Calculated properties

| formula | space group | case | functional | average volume per atom [Å^3/atom] |
|---|---|---|---|---|
| Cd4HgZnTe6 | P3m1, #156 | - | r²SCAN | 34.0 |
| C4Se6 | P21/c | - | rVV10 | 22.3 |
| TiGa7 | Fm-3m, #225 | (001) in-plane biaxial strain of +1% | MACE-MPA-0 (machine-learned potential) | 17.2 |
| BePb3S4 | I-42m | - | HSE06 | 28.8 |